Relaxed structures from a DFT study of interstitial C near the interface of Al2O3 on 4H-SiC(0001)

They can include metastable forms and reference structures, such as a clean host or a free molecule. Learned potentials proposed many of the starting structures, and made any amorphous part.

A periodic cell (Al50C76H4O81Si75), relaxed in r2SCAN:
286
Lattice="11.0974 0 0 -0.4268 11.0892 0 0.2194 0.2714 24.2736" pbc="T T T"
C 8.164 0.786 0.122
C 10.315 3.066 0.217
C 7.303 3.737 0.21
C 4.268 4.427 0.173
C 6.471 6.646 0.225
C 0.424 8.194 0.206
C 5.572 9.617 0.18
C 0.044 0.079 0.295
C 5.161 1.506 0.311
C 3.419 7.501 0.273
C 8.664 8.902 0.263
C 2.575 10.463 0.278
C 2.2 2.323 0.374
C 1.28 5.222 0.372
C 9.445 5.969 0.423
Si 6.471 0.255 0.8
Si 8.594 2.51 0.787
Si 5.595 3.261 0.836
Si 4.726 6.178 0.762
Si 6.877 8.39 0.79
Si 0.444 1.829 0.883
Si 7.717 5.44 0.9
Si 1.69 7.004 0.859
Si 3.909 9.197 0.896
Si 0.858 9.886 0.879
Si 8.985 10.673 0.854
Si 3.477 1.061 0.976
Si 2.624 4.044 0.998
Si 10.69 4.729 1.043
Si 9.9 7.688 0.986
C 6.453 0.293 2.72
C 8.584 2.518 2.721
C 5.587 3.266 2.743
C 4.72 6.221 2.702
C 6.89 8.434 2.711
C 3.456 1.055 2.82
C 0.474 1.8 2.777
C 2.602 4.021 2.844
C 7.717 5.468 2.786
C 1.733 6.962 2.768
C 9.864 7.702 2.84
C 3.873 9.2 2.771
C 0.896 9.921 2.771
C 9.006 10.664 2.753
C 10.701 4.736 2.876
Si 1.739 0.555 3.412
Si 9.851 1.3 3.39
Si 6.876 2.027 3.358
Si 3.897 2.787 3.428
Si 8.98 4.232 3.428
Si 6.002 4.993 3.382
Si 3.031 5.757 3.409
Si 8.143 7.201 3.403
Si 5.168 7.945 3.353
Si 2.167 8.688 3.402
Si 10.281 9.438 3.414
Si 7.299 10.16 3.373
Si 4.326 10.908 3.405
Si 0.893 3.509 3.455
Si 0.042 6.474 3.454
C 1.741 0.56 5.3
C 9.85 1.304 5.291
C 6.864 2.036 5.266
C 3.885 2.783 5.31
C 0.893 3.514 5.33
C 8.987 4.249 5.316
C 6.003 5.001 5.282
C 3.027 5.749 5.302
C 0.035 6.475 5.33
C 8.139 7.215 5.297
C 5.157 7.954 5.265
C 2.165 8.692 5.294
C 10.279 9.443 5.303
C 7.291 10.166 5.276
C 4.307 10.912 5.291
Si 6.441 0.314 5.903
Si 3.451 1.055 5.919
Si 0.46 1.788 5.931
Si 8.561 2.526 5.923
Si 5.595 3.276 5.914
Si 2.604 4.02 5.93
Si 10.701 4.746 5.941
Si 7.709 5.492 5.922
Si 4.736 6.236 5.917
Si 1.742 6.97 5.933
Si 9.847 7.715 5.926
Si 6.859 8.446 5.912
Si 3.873 9.186 5.908
Si 0.89 9.925 5.927
Si 8.992 10.669 5.917
C 6.426 0.317 7.786
C 3.446 1.066 7.8
C 0.459 1.79 7.811
C 8.554 2.53 7.812
C 5.598 3.286 7.801
C 2.602 4.023 7.81
C 10.699 4.748 7.822
C 7.718 5.505 7.81
C 4.737 6.239 7.809
C 1.734 6.965 7.812
C 9.845 7.722 7.808
C 6.85 8.453 7.806
C 3.856 9.192 7.799
C 0.888 9.925 7.812
C 8.985 10.673 7.808
Si 8.118 0.804 8.44
Si 5.157 1.56 8.422
Si 2.17 2.3 8.436
Si 10.264 3.014 8.435
Si 4.312 4.511 8.435
Si 9.426 5.999 8.444
Si 3.439 7.458 8.427
Si 0.458 8.199 8.447
Si 8.557 8.948 8.438
Si 5.56 9.687 8.42
Si 10.703 11.151 8.437
Si 7.3 3.791 8.452
Si 1.313 5.24 8.45
Si 6.443 6.728 8.459
Si 2.585 10.445 8.451
C 8.087 0.794 10.344
C 5.157 1.584 10.292
C 2.167 2.319 10.323
C 10.248 3.001 10.316
C 4.318 4.508 10.332
C 9.446 6.016 10.318
C 3.422 7.447 10.308
C 0.464 8.195 10.341
C 8.549 8.955 10.337
C 5.517 9.691 10.308
C 10.7 11.14 10.324
C 7.317 3.818 10.364
C 1.31 5.228 10.35
C 6.453 6.729 10.38
C 2.578 10.473 10.363
Si 0.463 1.79 10.898
Si 8.537 2.518 10.912
Si 5.621 3.291 10.919
Si 2.606 4.029 10.947
Si 10.684 4.736 10.941
Si 4.726 6.239 10.938
Si 6.81 8.496 10.926
Si 3.808 9.172 10.887
Si 8.976 10.681 10.92
Si 6.352 0.314 10.958
Si 3.461 1.141 10.997
Si 7.789 5.545 11.045
Si 1.724 6.938 10.961
Si 9.851 7.73 10.957
Si 0.886 9.917 10.964
H 0.496 1.738 12.373
H 4.698 6.249 12.431
O 10.603 4.665 12.526
O 3.675 9.112 12.536
O 6.128 0.254 12.588
O 3.546 1.405 12.602
O 8.437 2.452 12.577
O 5.668 3.24 12.583
O 2.778 4.083 12.615
O 1.804 6.893 12.619
O 9.786 7.877 12.617
O 0.875 9.719 12.614
O 9.042 10.717 12.561
O 8.042 5.66 12.681
C 6.814 8.333 12.843
Al 4.073 2.904 13.521
Al 4.686 10.231 13.556
Al 9.398 4.101 13.677
Al 8.307 7.271 13.673
Al 2.079 8.452 13.669
O 6.006 8.86 13.652
Al 10.214 9.439 13.688
Al 9.581 1.044 13.766
Al 6.913 2.424 13.812
Al 2.554 5.381 13.944
O 10.356 2.613 14.146
O 10.486 11.112 14.422
O 7.976 1.028 14.618
O 7.798 3.777 14.63
O 2.868 9.975 14.622
O 5.254 2.091 14.672
O 3.947 4.392 14.714
O 2.887 7.035 14.722
O 8.821 8.827 14.661
O 0.555 8.835 14.793
Al 1.125 10.934 14.867
O 2.035 1.565 14.965
O 1.279 4.494 14.978
O 9.788 5.283 15.024
Al 0.742 2.732 15.08
O 7.662 6.788 15.319
O 5.172 10.598 15.32
Al 7.957 5.111 15.79
Al 6.764 11.251 15.884
Al 0.159 5.462 15.984
Al 4.779 1.319 16.178
Al 3.832 9.617 16.18
Al 8.175 8.373 16.257
Al 4.469 4.359 16.393
Al 2.857 7.141 16.482
O 10.944 2.371 16.649
O 0.981 6.883 16.596
Al 0.391 8.608 16.63
O 0.585 10.623 16.642
O 6.268 4.392 16.776
O 4.56 7.997 16.824
O 2.332 8.85 16.934
O 7.435 10.022 16.93
O 6.415 1.394 16.954
O 4.083 2.742 17.098
O 3.44 11.14 17.078
O 9.725 8.429 17.193
O 8.95 5.064 17.332
O 3.281 5.516 17.258
Al 0.228 0.911 17.545
O 0.386 4.684 17.642
Al 6.849 2.953 17.728
O 7.312 7.449 17.748
Al 10.063 3.561 17.781
Al 1.9 10.436 17.908
O 8.535 2.635 18.107
Al 5.643 7.769 18.218
O 1.818 1.1 18.39
Al 1.923 5.139 18.418
Al 8.678 6.48 18.37
Al 3.299 2.073 18.524
O 9.657 11.221 18.558
O 0.59 9.06 18.656
Al 7.146 10.304 18.716
O 5.552 9.486 18.879
Al 9.915 9.057 19.015
O 2.42 3.528 19.19
O 10.632 2.626 19.264
Al 9.158 1.467 19.415
O 6.163 3.461 19.378
O 9.848 7.226 19.45
O 2.688 10.023 19.405
O 4.612 1.186 19.483
O 5.37 6.453 19.521
O 7.385 0.802 19.575
O 8.198 9.279 19.639
O 1.717 6.419 19.679
Al 4.318 10.473 19.677
O 8.147 5.502 19.765
Al 1.802 8.397 19.84
Al 6.487 5.116 19.95
Al 1.046 2.811 20.092
Al 5.913 2.047 20.469
O 3.412 8.129 20.588
Al 9.444 6.266 20.937
O 1.526 1.347 21.042
O 10.22 9.689 20.966
Al 4.439 6.884 21.066
O 9.623 1.154 21.213
O 0.713 4.156 21.181
Al 1.517 5.796 21.424
Al 8.526 9.172 21.431
O 4.531 10.327 21.441
Al 11.16 0.259 21.494
O 1.383 9.043 21.528
O 4.429 2.55 21.615
O 3.433 5.465 21.602
O 11.034 6.821 21.745
O 8.299 7.379 21.731
O 7.207 2.334 21.799
O 6.459 5.143 21.787
O 5.745 7.875 21.853
O 9.266 4.667 22.012
Al 3.038 9.329 22.028
O 7.279 10.35 21.98
Al 2.988 1.434 22.122
Al 8.261 0.936 22.383
Al 7.667 3.949 22.52
Al 0.002 8.504 22.53
Al 5.761 9.591 22.491
Al 3.936 4.057 22.618
Al 6.891 6.778 22.575
Al 10.864 4.173 22.721
O 2.755 10.952 23.026
O 0.392 0.36 23.146
O 3.532 8.039 23.117
O 9.37 9.145 23.126
O 2.599 2.81 23.173
O 1.24 5.236 23.217
H 5.356 1.769 23.491
H 9.718 6.284 23.609

A periodic cell (Al50C76H4O81Si75, charge -2), relaxed in r2SCAN:
286
Lattice="11.0974 0 0 -0.4268 11.0892 0 0.2194 0.2714 24.2736" pbc="T T T"
C 8.166 0.784 0.12
C 10.317 3.066 0.21
C 7.305 3.738 0.203
C 4.271 4.428 0.168
C 6.472 6.646 0.22
C 0.423 8.194 0.205
C 5.573 9.616 0.18
C 0.043 0.077 0.293
C 5.166 1.507 0.311
C 3.42 7.506 0.269
C 8.662 8.899 0.268
C 2.575 10.463 0.278
C 2.203 2.324 0.367
C 1.282 5.222 0.363
C 9.448 5.97 0.419
Si 6.474 0.254 0.802
Si 8.597 2.511 0.783
Si 5.599 3.262 0.835
Si 4.728 6.181 0.761
Si 6.877 8.391 0.792
Si 0.45 1.829 0.877
Si 7.721 5.44 0.896
Si 1.692 7.005 0.855
Si 3.909 9.201 0.897
Si 0.862 9.885 0.878
Si 8.987 10.671 0.857
Si 3.479 1.06 0.971
Si 2.628 4.044 0.992
Si 10.694 4.729 1.038
Si 9.903 7.688 0.989
C 6.461 0.293 2.72
C 8.594 2.519 2.715
C 5.596 3.268 2.74
C 4.729 6.224 2.699
C 6.897 8.435 2.711
C 3.465 1.056 2.816
C 0.485 1.801 2.769
C 2.612 4.024 2.838
C 7.726 5.469 2.781
C 1.744 6.965 2.764
C 9.874 7.702 2.84
C 3.882 9.202 2.771
C 0.905 9.922 2.769
C 9.014 10.663 2.752
C 10.712 4.738 2.869
Si 1.749 0.556 3.413
Si 9.862 1.301 3.388
Si 6.886 2.027 3.358
Si 3.907 2.788 3.428
Si 8.992 4.234 3.424
Si 6.012 4.997 3.384
Si 3.042 5.76 3.411
Si 8.152 7.203 3.407
Si 5.178 7.947 3.36
Si 2.179 8.691 3.408
Si 10.293 9.439 3.418
Si 7.308 10.16 3.377
Si 4.336 10.909 3.408
Si 0.904 3.51 3.453
Si 0.056 6.475 3.456
C 1.757 0.562 5.298
C 9.867 1.306 5.282
C 6.88 2.039 5.262
C 3.9 2.785 5.306
C 0.911 3.516 5.325
C 9.006 4.253 5.307
C 6.018 5.006 5.279
C 3.046 5.753 5.301
C 0.058 6.478 5.328
C 8.155 7.218 5.295
C 5.173 7.959 5.268
C 2.184 8.695 5.297
C 10.297 9.444 5.302
C 7.306 10.167 5.274
C 4.323 10.914 5.291
Si 6.458 0.315 5.91
Si 3.468 1.056 5.926
Si 0.476 1.79 5.933
Si 8.58 2.529 5.92
Si 5.612 3.28 5.915
Si 2.622 4.024 5.933
Si 10.72 4.749 5.943
Si 7.728 5.495 5.924
Si 4.754 6.243 5.932
Si 1.765 6.976 5.947
Si 9.865 7.716 5.933
Si 6.876 8.449 5.928
Si 3.892 9.19 5.926
Si 0.908 9.928 5.937
Si 9.009 10.672 5.92
C 6.45 0.321 7.784
C 3.466 1.068 7.801
C 0.482 1.792 7.807
C 8.581 2.536 7.799
C 5.618 3.292 7.792
C 2.625 4.03 7.806
C 10.727 4.752 7.817
C 7.744 5.505 7.798
C 4.764 6.25 7.817
C 1.767 6.976 7.824
C 9.87 7.722 7.802
C 6.876 8.456 7.811
C 3.885 9.2 7.815
C 0.913 9.928 7.817
C 9.01 10.678 7.796
Si 8.148 0.808 8.43
Si 5.179 1.566 8.422
Si 2.193 2.307 8.437
Si 10.29 3.02 8.435
Si 7.324 3.795 8.444
Si 4.339 4.523 8.444
Si 9.45 6.002 8.446
Si 10.724 11.15 8.446
Si 1.34 5.25 8.456
Si 6.48 6.731 8.486
Si 3.477 7.473 8.467
Si 0.478 8.203 8.461
Si 8.584 8.952 8.458
Si 5.596 9.689 8.456
Si 2.611 10.446 8.477
C 8.131 0.805 10.318
C 5.183 1.595 10.284
C 2.191 2.334 10.313
C 10.278 3.009 10.312
C 7.344 3.813 10.34
C 4.346 4.528 10.323
C 1.343 5.245 10.348
C 9.478 6.014 10.312
C 0.491 8.195 10.348
C 8.579 8.959 10.317
C 5.56 9.712 10.33
C 10.728 11.146 10.329
C 6.502 6.717 10.376
C 3.469 7.476 10.358
C 2.601 10.481 10.389
Si 6.407 0.337 10.933
Si 0.493 1.796 10.898
Si 8.562 2.521 10.897
Si 5.642 3.307 10.901
Si 2.64 4.046 10.939
Si 10.72 4.746 10.945
Si 8.996 10.665 10.913
Si 3.485 1.159 11.005
Si 7.819 5.534 11.039
Si 4.789 6.267 11.002
Si 1.763 6.954 10.975
Si 9.856 7.744 10.955
Si 3.868 9.205 10.957
Si 0.906 9.913 10.984
Si 6.804 8.47 11.092
H 0.542 1.753 12.37
O 10.661 4.647 12.53
H 4.66 6.143 12.474
O 9.066 10.737 12.549
O 6.234 0.381 12.574
O 3.552 1.478 12.595
O 8.438 2.466 12.557
O 5.687 3.273 12.562
O 2.784 4.111 12.606
O 1.824 6.903 12.635
O 9.772 7.857 12.607
O 3.741 9.258 12.607
O 0.861 9.684 12.631
O 8.121 5.553 12.675
C 6.621 8.177 12.836
Al 4.099 2.965 13.499
Al 4.999 10.187 13.501
Al 9.366 4.109 13.621
Al 8.165 7.302 13.605
Al 1.978 8.462 13.738
Al 10.179 9.38 13.699
Al 9.578 1.016 13.772
Al 6.908 2.401 13.779
Al 2.553 5.423 13.924
O 6.164 8.99 13.895
O 10.342 2.595 14.115
O 10.484 11.074 14.431
O 7.968 1.012 14.621
O 7.785 3.744 14.63
O 8.774 8.826 14.645
O 5.253 2.15 14.669
O 3.945 4.435 14.702
O 2.609 9.957 14.72
O 2.837 7.054 14.759
O 0.412 8.636 14.794
Al 1.104 11.008 14.898
O 2.002 1.615 15.011
O 1.285 4.512 14.975
Al 0.702 2.771 15.07
O 9.796 5.191 15.053
O 7.686 6.751 15.313
O 5.029 10.696 15.301
Al 7.988 5.084 15.765
Al 6.71 11.208 15.841
Al 0.159 5.452 15.985
Al 4.748 1.296 16.128
Al 3.72 9.637 16.133
Al 8.121 8.352 16.205
Al 4.462 4.349 16.376
Al 2.839 7.139 16.512
O 10.888 2.362 16.636
Al 0.338 8.564 16.61
O 0.53 10.597 16.644
O 0.97 6.845 16.681
O 6.245 4.379 16.78
O 4.512 8.028 16.819
O 6.381 1.362 16.943
O 7.375 10.002 16.918
O 2.278 8.829 16.992
O 4.058 2.729 17.068
O 3.369 11.153 17.096
O 9.67 8.399 17.199
O 8.927 5.059 17.347
O 3.281 5.509 17.266
Al 0.173 0.895 17.517
O 0.37 4.645 17.638
Al 6.813 2.929 17.698
O 7.267 7.445 17.736
Al 10.024 3.557 17.768
Al 1.838 10.416 17.924
O 8.498 2.624 18.1
Al 5.605 7.78 18.194
Al 8.651 6.497 18.348
O 1.749 1.096 18.393
Al 1.902 5.134 18.396
Al 3.265 2.039 18.474
O 9.603 11.22 18.545
O 0.541 9.07 18.684
Al 7.112 10.305 18.698
O 5.522 9.484 18.886
Al 9.871 9.049 19
O 2.402 3.511 19.165
O 10.585 2.635 19.271
Al 9.123 1.47 19.408
O 6.148 3.45 19.369
O 2.642 10.035 19.43
O 4.577 1.185 19.479
O 5.346 6.451 19.509
O 9.818 7.228 19.45
O 7.35 0.799 19.583
O 8.165 9.285 19.64
O 1.697 6.409 19.674
Al 4.282 10.475 19.665
O 8.121 5.517 19.759
Al 1.773 8.391 19.834
Al 6.465 5.109 19.925
Al 1.025 2.799 20.059
Al 5.899 2.036 20.45
O 3.391 8.126 20.578
Al 9.419 6.262 20.924
O 1.496 1.35 21.042
Al 4.425 6.883 21.045
O 10.197 9.688 20.976
O 9.599 1.146 21.209
O 0.709 4.144 21.171
Al 1.503 5.789 21.41
Al 8.507 9.171 21.428
O 4.519 10.319 21.432
Al 11.14 0.26 21.49
O 1.364 9.018 21.533
O 4.431 2.555 21.611
O 3.423 5.469 21.6
O 11.01 6.808 21.742
O 8.284 7.377 21.732
O 7.195 2.329 21.798
O 6.446 5.137 21.777
O 5.729 7.868 21.846
O 9.255 4.66 22.004
Al 3.02 9.333 22.016
O 7.264 10.343 21.989
Al 2.982 1.436 22.096
Al 8.245 0.932 22.381
Al 7.655 3.944 22.508
Al -0.019 8.496 22.527
Al 5.74 9.584 22.488
Al 3.938 4.058 22.606
Al 6.875 6.77 22.566
Al 10.859 4.168 22.707
O 2.738 10.955 23.013
O 0.367 0.345 23.144
O 3.534 8.056 23.115
O 9.357 9.131 23.131
O 2.602 2.809 23.165
O 1.234 5.236 23.209
H 5.36 1.771 23.491
H 9.724 6.288 23.605

A periodic cell (Al50C76H4O81Si75, charge +2), relaxed in r2SCAN:
286
Lattice="11.0974 0 0 -0.4268 11.0892 0 0.2194 0.2714 24.2736" pbc="T T T"
C 8.165 0.785 0.122
C 10.313 3.069 0.223
C 7.302 3.735 0.212
C 4.267 4.427 0.175
C 6.476 6.644 0.221
C 0.427 8.195 0.209
C 5.576 9.617 0.18
C 0.046 0.078 0.294
C 5.161 1.505 0.316
C 3.419 7.501 0.278
C 8.666 8.899 0.256
C 2.576 10.464 0.288
C 2.197 2.325 0.386
C 1.281 5.224 0.38
C 9.449 5.967 0.425
Si 6.473 0.254 0.802
Si 8.594 2.509 0.789
Si 5.595 3.259 0.837
Si 4.729 6.179 0.761
Si 6.88 8.389 0.787
Si 8.988 10.67 0.85
Si 0.443 1.829 0.886
Si 7.72 5.438 0.9
Si 1.694 7.004 0.866
Si 3.913 9.196 0.899
Si 0.861 9.885 0.883
Si 3.479 1.061 0.983
Si 2.625 4.045 1.006
Si 9.903 7.687 0.985
Si 10.694 4.729 1.052
C 6.46 0.289 2.727
C 8.59 2.513 2.727
C 5.593 3.261 2.749
C 4.728 6.217 2.707
C 6.897 8.43 2.715
C 3.463 1.051 2.829
C 0.48 1.795 2.783
C 7.723 5.463 2.791
C 1.742 6.959 2.777
C 9.872 7.698 2.844
C 3.882 9.195 2.778
C 0.904 9.917 2.778
C 9.013 10.658 2.755
C 2.609 4.017 2.853
C 10.709 4.732 2.886
Si 1.747 0.55 3.415
Si 9.859 1.294 3.391
Si 6.883 2.022 3.359
Si 3.905 2.782 3.433
Si 8.987 4.226 3.429
Si 6.009 4.988 3.383
Si 3.04 5.752 3.412
Si 8.151 7.195 3.402
Si 5.177 7.939 3.353
Si 2.177 8.684 3.406
Si 10.29 9.433 3.413
Si 7.307 10.154 3.372
Si 4.335 10.904 3.408
Si 0.902 3.503 3.459
Si 0.052 6.47 3.456
C 1.755 0.552 5.309
C 9.863 1.297 5.3
C 6.876 2.028 5.276
C 3.898 2.774 5.321
C 0.907 3.504 5.339
C 9.001 4.24 5.323
C 6.015 4.992 5.291
C 3.041 5.738 5.314
C 0.053 6.467 5.338
C 8.153 7.205 5.305
C 5.172 7.944 5.277
C 2.181 8.684 5.305
C 10.292 9.435 5.308
C 7.304 10.158 5.285
C 4.321 10.903 5.302
Si 6.454 0.307 5.903
Si 3.464 1.046 5.923
Si 0.476 1.779 5.934
Si 8.573 2.518 5.924
Si 5.608 3.267 5.918
Si 2.617 4.007 5.936
Si 10.717 4.737 5.94
Si 7.723 5.479 5.917
Si 4.747 6.224 5.919
Si 1.761 6.961 5.938
Si 9.865 7.706 5.919
Si 6.875 8.436 5.907
Si 3.889 9.177 5.909
Si 0.904 9.917 5.927
Si 9.009 10.662 5.913
C 6.446 0.31 7.8
C 3.464 1.05 7.817
C 0.481 1.777 7.825
C 8.57 2.521 7.822
C 5.613 3.275 7.817
C 2.619 4.004 7.829
C 10.72 4.736 7.829
C 7.738 5.486 7.817
C 4.75 6.225 7.828
C 1.762 6.953 7.827
C 9.87 7.708 7.81
C 6.873 8.439 7.83
C 3.881 9.179 7.815
C 0.907 9.911 7.82
C 9.008 10.666 7.815
Si 8.141 0.797 8.444
Si 5.173 1.55 8.429
Si 10.284 3.001 8.433
Si 4.326 4.493 8.446
Si 9.448 5.984 8.438
Si 6.459 6.693 8.434
Si 3.462 7.453 8.45
Si 0.484 8.183 8.444
Si 8.602 8.942 8.412
Si 5.576 9.688 8.41
Si 2.605 10.423 8.449
Si 10.726 11.14 8.441
Si 2.19 2.281 8.451
Si 7.314 3.776 8.462
Si 1.335 5.227 8.454
C 5.176 1.563 10.31
C 10.269 2.984 10.313
C 9.469 5.998 10.315
C 0.489 8.173 10.339
C 8.594 8.943 10.348
C 5.568 9.678 10.343
C 10.721 11.122 10.337
C 8.118 0.79 10.354
C 2.194 2.288 10.373
C 7.325 3.809 10.394
C 4.331 4.492 10.354
C 1.338 5.213 10.361
C 6.475 6.701 10.394
C 3.455 7.451 10.357
C 2.606 10.435 10.364
Si 6.87 8.454 10.638
Si 0.469 1.771 10.917
Si 8.561 2.514 10.915
Si 5.625 3.276 10.948
Si 10.711 4.714 10.925
Si 9 10.683 10.94
Si 6.402 0.32 10.988
Si 3.485 1.079 10.969
Si 2.619 4.01 10.966
Si 4.737 6.218 10.95
Si 1.747 6.924 10.974
Si 9.892 7.697 10.959
Si 3.852 9.174 10.952
Si 0.902 9.889 10.959
Si 7.831 5.53 11.056
H 0.462 1.733 12.397
H 4.741 6.216 12.449
O 10.62 4.626 12.505
O 6.17 0.298 12.612
O 3.631 1.173 12.648
O 8.446 2.462 12.588
O 5.617 3.209 12.625
O 2.766 4.034 12.65
O 1.821 6.885 12.637
O 9.836 7.848 12.611
O 3.78 9.265 12.605
O 0.87 9.69 12.605
O 9.04 10.715 12.583
O 8.096 5.672 12.696
O 6.598 8.324 12.86
Al 4.216 10.858 13.492
Al 3.992 2.911 13.588
Al 9.36 4.174 13.649
C 5.846 8.021 13.671
Al 1.982 8.484 13.71
Al 10.2 9.466 13.688
Al 9.564 1.106 13.774
Al 6.911 2.407 13.792
Al 8.821 6.964 13.916
Al 2.507 5.431 13.961
O 10.294 2.705 14.214
O 10.48 11.163 14.408
O 7.95 1.055 14.619
O 7.769 3.829 14.634
O 8.83 8.707 14.632
O 2.714 10.163 14.588
O 5.143 1.967 14.655
O 9.859 5.678 14.745
O 2.844 7.089 14.745
O 3.905 4.402 14.76
O 0.474 8.787 14.792
O 2.047 1.721 14.872
Al 1.101 11.091 14.895
O 1.211 4.584 15.001
Al 0.712 2.832 15.095
O 5.157 10.46 15.123
O 7.562 6.759 15.274
Al 6.666 11.204 15.793
Al 7.619 5.096 15.864
Al 0.071 5.582 15.984
Al 3.831 9.619 16.076
Al 8.124 8.368 16.249
Al 4.717 1.403 16.265
Al 4.367 4.403 16.458
Al 2.827 7.184 16.509
Al 0.365 8.648 16.633
O 0.576 10.7 16.621
O 10.969 2.395 16.651
O 0.963 6.926 16.658
O 6.191 4.367 16.804
O 4.528 8.004 16.835
O 2.312 8.908 16.842
O 6.381 1.383 16.905
O 7.372 10.004 16.861
O 3.466 11.133 17.01
O 8.969 5.109 17.127
O 4.035 2.786 17.164
O 9.685 8.425 17.174
O 3.225 5.552 17.286
Al 0.226 0.957 17.6
O 0.314 4.739 17.633
O 7.286 7.417 17.708
Al 6.814 2.89 17.785
Al 10.047 3.571 17.751
Al 1.923 10.46 17.86
O 8.519 2.688 18.101
Al 5.628 7.786 18.226
Al 8.708 6.487 18.301
O 1.847 1.103 18.386
Al 1.844 5.19 18.43
O 9.622 11.229 18.531
Al 3.263 2.129 18.618
O 0.578 9.087 18.61
Al 7.144 10.317 18.675
O 5.554 9.5 18.87
Al 9.903 9.067 19.012
O 10.639 2.602 19.22
O 2.353 3.573 19.206
O 2.703 10.006 19.345
Al 9.138 1.472 19.409
O 6.128 3.469 19.389
O 9.85 7.224 19.416
O 7.381 0.825 19.507
O 4.6 1.197 19.482
O 5.371 6.467 19.521
O 8.177 9.273 19.6
O 8.173 5.463 19.666
O 1.681 6.458 19.687
Al 4.317 10.472 19.68
Al 1.785 8.428 19.834
Al 6.503 5.135 19.939
Al 0.997 2.847 20.131
Al 5.859 2.079 20.512
O 3.389 8.14 20.6
Al 9.441 6.266 20.906
O 10.192 9.705 20.927
O 1.504 1.37 21.04
Al 4.425 6.897 21.072
O 9.609 1.171 21.201
O 0.664 4.197 21.185
Al 1.501 5.826 21.437
Al 8.507 9.173 21.404
O 4.514 10.336 21.441
Al 11.142 0.261 21.49
O 1.36 9.091 21.516
O 4.388 2.563 21.615
O 3.414 5.476 21.599
O 11.017 6.841 21.741
O 8.278 7.376 21.675
O 7.185 2.333 21.796
O 6.475 5.155 21.765
O 5.732 7.883 21.859
O 9.244 4.682 22
Al 3.021 9.335 22.043
O 7.268 10.36 21.956
Al 2.951 1.438 22.145
Al 8.253 0.94 22.384
Al 7.657 3.954 22.521
Al -0.004 8.511 22.537
Al 5.754 9.602 22.489
Al 3.904 4.073 22.627
Al 6.891 6.787 22.568
Al 10.837 4.207 22.739
O 2.747 10.958 23.037
O 0.385 0.346 23.142
O 3.513 8.037 23.121
O 9.358 9.129 23.109
O 2.576 2.823 23.183
O 1.229 5.255 23.223
H 5.354 1.766 23.495
H 9.72 6.287 23.611
